Simulation summary

[r²SCAN+rVV10] ZnInSbTe (Cc): E_f = -0.32 eV/atom
[DFT (PBEsol)] NaCaNi2H6 (Fm-3m, no. 225): net spin moment = 0.00 μ_B/atom
[DFT (r2SCAN)] TaSi (Pnma): E_f = -0.42 eV/atom
[DFT (r2SCAN)] Te5Se (C2/c): bulk modulus B = 11 GPa